DFT results

According to PBEsol0, monoclinic BiAuTe [C2/c] (+2.4% equibiaxial strain in (001), other strain components zero) has a computed band gap of 0.93 eV.
According to TPSS, 1T-TaTe$_{2}$ [P-3m1] has a density of states within about 0.2 eV of the Fermi level of 0.612 states/eV per atom and a mean Fermi velocity of 4.985 10⁵ m/s.